Computed values

Cs3Te22 [I4/m] was studied in r²SCAN+rVV10, where its Te-5s N(E_F) per eV per Te atom equals 0.013 and its Te-5p N(E_F) per eV per Te atom equals 0.26.

rhombohedral intermetallic Y₂Zn₁₆Ga [R3m] was studied in DFT-r2SCAN, where its unscreened Drude plasma energy equals 4.37 eV, its minimum principal-axis bare plasma energy ħω_p,min equals 4.14 eV, its lowest plasmon energy ħω_pl equals 12.75 eV, its solar absorptivity of the opaque material equals 35 %, its light transmittance τ_v of a 10 nm layer equals 11 % and its bandwidth of hyperbolic dispersion equals 0.00 eV.

Within r²SCAN+rVV10, monoclinic manganese tin sulfide (MnSnS₄) [P2/m] is found to have an incompressibility of 37 GPa.

AgMnO3 [Im-3] was studied in r²SCAN+U, where its zz component of the Mn electric-field-gradient tensor in its principal axis system equals -0.60 ×10²¹ V/m², its EFG asymmetry (Mn) equals 0.00, its Mn quadrupolar coupling magnitude equals 4.81 MHz, its frequency of the uppermost Mn NQR line equals 1.44 MHz, its zz component of the O electric-field-gradient tensor in its principal axis system equals -12.5 ×10²¹ V/m² and its EFG asymmetry (O) equals 0.12.

cubic double perovskite Sr₂GaTaO₆ was studied in DFT-r2SCAN, where its zz component of the Sr electric-field-gradient tensor in its principal axis system equals 0.00 ×10²¹ V/m², its zz component of the Ga electric-field-gradient tensor in its principal axis system equals 0.00 ×10²¹ V/m², its zz component of the Ta electric-field-gradient tensor in its principal axis system equals 0.00 ×10²¹ V/m², its zz component of the O electric-field-gradient tensor in its principal axis system equals 3.39 ×10²¹ V/m², its EFG asymmetry (O) equals 0.00 and its O quadrupolar coupling magnitude equals 2.10 MHz.

cubic intermetallic CrAl₁₀ [Fd3̄m] was studied in DFT-r2SCAN, where its incompressibility equals 90 GPa.

monoclinic intermetallic Ta₄RhPt₃ [C2/m] was studied in DFT-r2SCAN, where its Ta 5d electron count per atom (filled states) equals 4.0, its Ta 5d-band center vs. E_F (occupied states) equals -2.72 eV, its Rh 4d electron count per atom (filled states) equals 8.2, its Rh 4d-band center vs. E_F (occupied states) equals -3.16 eV, its Pt 5d electron count per atom (filled states) equals 8.8 and its Pt 5d-band center vs. E_F (occupied states) equals -4.40 eV.

Within r²SCAN+rVV10, triclinic C₆H₇N₃OS [P1̄] is found to have a 11 component of the elastic stiffness tensor in Voigt notation of 17.6 GPa, a 12 component of the elastic stiffness tensor in Voigt notation of 12.3 GPa, a 13 component of the elastic stiffness tensor in Voigt notation of 6.8 GPa, a 22 component of the elastic stiffness tensor in Voigt notation of 100 GPa, a 23 component of the elastic stiffness tensor in Voigt notation of 15.5 GPa and a 33 component of the elastic stiffness tensor in Voigt notation of 30.6 GPa.

Within r²SCAN+U shifted to the HSE06 gap, Mg6NiFeO8 [Pmmm] is found to have a static refractive index n(0) of 1.83, an electronic contribution to the dielectric constant of 3.37, an index of refraction n for 589 nm light of 1.87, an optical birefringence (λ → ∞) of 0.008, a birefringence at a wavelength of 589 nm of 0.012 and an Abbe no. of 35.

Within DFT-r2SCAN, La2PtAu3Zn4 [P-4m2] is found to have an Au 5d electron count per atom (filled states) of 9.7, an Au 5d-band center vs. E_F (occupied states) of -5.01 eV, a Zn 3d electron count per atom (filled states) of 10 and a Zn 3d-band center vs. E_F (occupied states) of -7.46 eV.

tetragonal Pm₂Be₂GeO₇ [P4̄2₁m] was studied in DFT-r2SCAN, where its m_e* equals 0.54 m0.

orthorhombic intermetallic Sr₂Mg₃ [Fdd2] was studied in DFT-r2SCAN, where its absorption cross section per unit volume of a small sphere in water from 400 to 700 nm equals 44 μm²/μm³ and its absorption cross section per unit volume of a small sphere in water from 700 to 1350 nm equals 3.7 μm²/μm³.